First-principles data

DFT (PBE) predicts that Sn2Pb3SeTe4 (space group #8) (remark: doubtful: the gap is so narrow that the bands may be inverted) has a hole effective mass (harmonic mean over directions) of 0.105 m0. DFT (r2SCAN) gives LiBiWO6 (space group #74) a hole effective mass (harmonic mean over directions) of 4.018 m0. MS2 predicts that MgLaLuO4 (space group #107) (remark: doubtful) has a hole effective mass (harmonic mean over directions) of 2.786 m0. DFT (PBE) gives MgCoO2 (space group #31) (remark: not the ground state; doubtful) a hole effective mass (harmonic mean over directions) of 3.159 m0.